First-principles data

## tetragonal Ba7 Bi8 O24 (#82)
r2SCAN meta-GGA results
minimum principal-axis plasma energy ħω_p,min: 2.42 eV
ratio of the second-largest to the largest principal plasma energy: 1
flat-surface solar absorptance: 67 %
visible light transmission (VLT) at 10 nm film thickness: 85 %
plasmonic figure of merit −ε′/ε″ at 633 nm: 0.00
R(633 nm): 6 %

## tetragonal K2 Mo2 O12 Tl1 W2 (#115)
r2SCAN meta-GGA results
minimum principal-axis plasma energy ħω_p,min: 4.63 eV
ratio of the second-largest to the largest principal plasma energy: 1
flat-surface solar absorptance: 52 %
visible light transmission (VLT) at 200 nm film thickness: 9 %
plasmonic figure of merit −ε′/ε″ at 555 nm: 0.00
R(555 nm): 8 %

## rhombohedral Cl3 Na4 P2 Sn2 (#166)
r2SCAN meta-GGA results
minimum principal-axis plasma energy ħω_p,min: 0.01 eV
ratio of the second-largest to the largest principal plasma energy: 1
flat-surface solar absorptance: 74 %
visible light transmission (VLT) at 200 nm film thickness: 2 %
plasmonic figure of merit −ε′/ε″ at 555 nm: 0.00
R(555 nm): 27 %

## triclinic Bi2 F12 Hg4 Ta1 (#1), wavelength: 633, thickness: 10
r2SCAN+rVV10 results
minimum principal-axis plasma energy ħω_p,min: 0.00 eV
ratio of the second-largest to the largest principal plasma energy: 0.60
spectral width of the transparent region above the lowest plasmon frequency: 2.11 eV
R(633 nm): 50 %
plasmonic figure of merit −ε′/ε″ at 633 nm: 0.90
L* colour parameter: 73

## tetragonal Al1 O4 Re1 (#119)
r2SCAN meta-GGA results
minimum principal-axis plasma energy ħω_p,min: 0.06 eV
ratio of the second-largest to the largest principal plasma energy: 1
flat-surface solar absorptance: 56 %
visible light transmission (VLT) at 10 nm film thickness: 94 %
plasmonic figure of merit −ε′/ε″ at 633 nm: 0.00
R(633 nm): 46 %

## trigonal Cs8 O4 Rb9 (#147), wavelength: 633, thickness: 10
r2SCAN meta-GGA results
minimum principal-axis plasma energy ħω_p,min: 0.31 eV
ratio of the second-largest to the largest principal plasma energy: 1
spectral width of the transparent region above the lowest plasmon frequency: 2.01 eV
R(633 nm): 46 %
plasmonic figure of merit −ε′/ε″ at 633 nm: 1.08
L* colour parameter: 58

## monoclinic Bi1 F3 Hg2 O3 Ta1 (#7)
r2SCAN+rVV10 results
minimum principal-axis plasma energy ħω_p,min: 0.06 eV
ratio of the second-largest to the largest principal plasma energy: 0.58
flat-surface solar absorptance: 63 %
visible light transmission (VLT) at 10 nm film thickness: 73 %
plasmonic figure of merit −ε′/ε″ at 633 nm: 0.00
R(633 nm): 39 %

## tetragonal Li1 Po4 Te3 (#129)
r2SCAN meta-GGA results
minimum principal-axis plasma energy ħω_p,min: 0.67 eV
ratio of the second-largest to the largest principal plasma energy: 1
flat-surface solar absorptance: 14 %
visible light transmission (VLT) at 10 nm film thickness: 27 %
plasmonic figure of merit −ε′/ε″ at 633 nm: 1.91
R(633 nm): 91 %